Computed values

HSE06 run on thallium copper mercury fluoride Tl3Cu2HgF9 (P-3m1) finished: magnitude of the largest Cu magnetic moment within atomic spheres = 0.85 μB
HSE06 run on CsBaFe3F12 (C2/c) finished: magnitude of the largest Fe magnetic moment within atomic spheres = 4.07 μB, magnitude of the largest F magnetic moment within atomic spheres = 0.12 μB
HSE06 run on Ca6Ge2NS (P2_1/c) finished: magnitude of the largest Ge magnetic moment within atomic spheres = 0.22 μB
HSE06 run on sodium copper fluoride Na2CuF4 (P2_1/c) finished: magnitude of the largest Cu magnetic moment within atomic spheres = 0.81 μB
HSE06 run on cesium nickel manganese chloride CsNiMnCl6 (C2) finished: magnitude of the largest Mn magnetic moment within atomic spheres = 3.76 μB, magnitude of the largest Ni magnetic moment within atomic spheres = 1.69 μB
HSE06 run on PbCu2(SeO3)2Br2 (Cmcm) finished: magnitude of the largest Cu magnetic moment within atomic spheres = 0.76 μB
HSE06 run on LiTi2I6 (P-1) finished: magnitude of the largest Ti magnetic moment within atomic spheres = 1.64 μB
HSE06 run on manganese titanium oxide MnTiO4 (I-4m2) finished: magnitude of the largest Mn magnetic moment within atomic spheres = 2.63 μB